DFT results

wurtzite GaN with Zn on 8.33% of the cation sites and Zr on 8.33% of the cation sites, (0001) film at 0% biaxial strain, one quasi-random Ga40Zn4Zr4N48 cell
functional: LDA
remark: not checked against measurements
square of the thickness-mode electromechanical coupling factor kt: 3.9 %

La-doped wurtzite Al0.67Sc0.33N with La on 8.33% of cation sites, (0001) film, εxx = εyy = -2%, single SQS cell (Al28Sc16La4N48)
functional: LDA
remark: the same calculation in r2SCAN+rVV10 missed its lab check
square of the thickness-mode electromechanical coupling factor kt: 13.5 %

wurtzite Al0.67Sc0.33N with Ca on 4.17% of the cation sites and Ti on 4.17% of the cation sites, stress-free, one quasi-random Al28Sc16Ti2Ca2N48 cell
functional: HSE06
remark: the same calculation in r2SCAN+rVV10 missed its lab check
square of the thickness-mode electromechanical coupling factor kt: 22.4 %

Gd-doped wurtzite AlN with Gd on 8.33% of cation sites, (0001) film, εxx = εyy = 0%, single SQS cell (Al44Gd4N48)
functional: r2SCAN
remark: the same calculation in r2SCAN+rVV10 missed its lab check
square of the thickness-mode electromechanical coupling factor kt: 7.4 %

wurtzite-type GaN with magnesium substituted on 8.33% and tin on 8.33% of the cation sites, cell and ions relaxed to zero stress, single Ga40Mg4Sn4N48 SQS cell
functional: PBEsol
remark: not checked against measurements
square of the thickness-mode electromechanical coupling factor kt: 2.5 %

wurtzite-type AlN with magnesium substituted on 12.5% and hafnium on 12.5% of the cation sites, cell and ions relaxed to zero stress, single Al36Mg6Hf6N48 SQS cell
functional: r2SCAN
remark: the same calculation in r2SCAN+rVV10 missed its lab check
square of the thickness-mode electromechanical coupling factor kt: 17.3 %

wurtzite-type AlN with magnesium substituted on 16.7% and hafnium on 16.7% of the cation sites, (0001) film, εxx = εyy = +1%, single SQS cell (Al32Mg8Hf8N48)
functional: LDA
remark: the same calculation in r2SCAN+rVV10 missed its lab check
square of the thickness-mode electromechanical coupling factor kt: 28.5 %

wurtzite-type AlN with indium on 8.33% of the cation sites, segregated to every second (0001) plane, Al44In4N48 supercell, zero stress
functional: HSE06
remark: the same calculation in r2SCAN+rVV10 missed its lab check
square of the thickness-mode electromechanical coupling factor kt: 6.2 %

wurtzite-type GaN with zinc substituted on 25% and tungsten on 8.33% of the cation sites, cell and ions relaxed to zero stress, single Ga32Zn12W4N48 SQS cell
functional: HSE06
remark: not checked against measurements
square of the thickness-mode electromechanical coupling factor kt: 1.1 %

wurtzite-type AlN with magnesium substituted on 16.7% and silicon on 16.7% of the cation sites, (0001) film, εxx = εyy = +2%, single SQS cell (Al32Mg8Si8N48)
functional: r2SCAN
remark: the same calculation in r2SCAN+rVV10 missed its lab check
square of the thickness-mode electromechanical coupling factor kt: 11.3 %

B-doped wurtzite Al0.75Sc0.25N with B on 8.33% of cation sites, (0001) film, εxx = εyy = -2%, single SQS cell (Al32Sc12B4N48)
functional: r2SCAN
remark: the same calculation in r2SCAN+rVV10 missed its lab check
square of the thickness-mode electromechanical coupling factor kt: 8.2 %

Sc-doped wurtzite GaN with Sc on 41.7% of cation sites, (0001) film, εxx = εyy = -3%, single SQS cell (Ga28Sc20N48)
functional: r2SCAN+rVV10
remark: not checked against measurements
square of the thickness-mode electromechanical coupling factor kt: 2.7 %

Ca-doped wurtzite Zn0.67Mg0.33O with Ca on 8.33% of cation sites, cell and ions relaxed to zero stress, single Zn28Mg16Ca4O48 SQS cell
functional: r2SCAN+rVV10
remark: not checked against measurements
square of the thickness-mode electromechanical coupling factor kt: 17.8 %

wurtzite GaN with Ca on 16.7% of the cation sites and Sn on 16.7% of the cation sites, stress-free, one quasi-random Ga32Ca8Sn8N48 cell
functional: LDA
remark: not checked against measurements; the gap is narrow, which makes responses unsure
square of the thickness-mode electromechanical coupling factor kt: 4.4 %

La-doped wurtzite GaN with La on 41.7% of cation sites, cell and ions relaxed to zero stress, single Ga28La20N48 SQS cell
functional: PBEsol
remark: not checked against measurements
square of the thickness-mode electromechanical coupling factor kt: 5.1 %

wurtzite AlN with Sr on 8.33% of the cation sites and Zr on 8.33% of the cation sites, stress-free, one quasi-random Al40Sr4Zr4N48 cell
functional: r2SCAN+rVV10
remark: this method missed its lab check
square of the thickness-mode electromechanical coupling factor kt: 6.7 %

Cd-doped wurtzite ZnO with Cd on 41.7% of cation sites, cell and ions relaxed to zero stress, single Zn28Cd20O48 SQS cell
functional: r2SCAN+rVV10
remark: not checked against measurements; the gap is narrow, which makes responses unsure
square of the thickness-mode electromechanical coupling factor kt: 11.9 %

wurtzite-type ZnO with lithium substituted on 25% and aluminum on 25% of the cation sites, cell and ions relaxed to zero stress, single Zn24Li12Al12O48 SQS cell
functional: HSE06
remark: not checked against measurements
square of the thickness-mode electromechanical coupling factor kt: 9.5 %

w-Ga0.75Sc0.25N with mutually compensating cation and nitrogen vacancies (4.17% and 4.17% of the respective sublattices), cell and ions relaxed to zero stress, single Ga34Sc12N46 SQS cell
functional: PBEsol
remark: not checked against measurements
square of the thickness-mode electromechanical coupling factor kt: 2.2 %

wurtzite-type Al0.67Sc0.33N with calcium substituted on 8.33% and silicon on 8.33% of the cation sites, cell and ions relaxed to zero stress, single Al24Sc16Si4Ca4N48 SQS cell
functional: LDA
remark: the same calculation in r2SCAN+rVV10 missed its lab check
square of the thickness-mode electromechanical coupling factor kt: 28.0 %

Lu-doped wurtzite AlN with Lu on 8.33% of cation sites, (0001) film, εxx = εyy = 0%, single SQS cell (Al44Lu4N48)
functional: r2SCAN+rVV10
remark: this method missed its lab check
square of the thickness-mode electromechanical coupling factor kt: 9.1 %

wurtzite-type GaN with magnesium substituted on 4.17% and tantalum on 2.08% of the cation sites, cell and ions relaxed to zero stress, single Ga45Mg2TaN48 SQS cell
functional: r2SCAN+rVV10
remark: not checked against measurements
square of the thickness-mode electromechanical coupling factor kt: 2.0 %

wurtzite-type AlN with gallium substituted on 16.7% and gadolinium on 16.7% of the cation sites, cell and ions relaxed to zero stress, single Al32Ga8Gd8N48 SQS cell
functional: LDA
remark: the same calculation in r2SCAN+rVV10 missed its lab check
square of the thickness-mode electromechanical coupling factor kt: 7.9 %

wurtzite-type AlN with zinc substituted on 8.33% and zirconium on 8.33% of the cation sites, (0001) film, εxx = εyy = -2%, single SQS cell (Al40Zn4Zr4N48)
functional: r2SCAN
remark: the same calculation in r2SCAN+rVV10 missed its lab check
square of the thickness-mode electromechanical coupling factor kt: 4.6 %